| formula | system | method | remark | relative IS energy (reference: neutral dangling bond alone + H2 gas + hole at Ev of In0.5Ga0.5As) [eV] | relative TS energy (reference: neutral dangling bond alone + H2 gas + hole at Ev of In0.5Ga0.5As) [eV] | energy of the final state with respect to the bare neutral dangling bond, a free H2 molecule and a hole at the In0.5Ga0.5As valence band maximum [eV] |
|---|---|---|---|---|---|---|
| As3≡Ga• dangling bond near the Al2O3/In0.5Ga0.5As(110) interface | 0.8 Å into the In0.5Ga0.5As from interface 2, the lower (110) face of In0.5Ga0.5As against Al2O3, total charge +1, reaction: Ga-H + H in a bond of the channel → bare Ga + H2 | HISS | one path at one site in one model; the bonds that change differ from those named; not checked against measurements | -1.25 | -0.09 | -1.43 |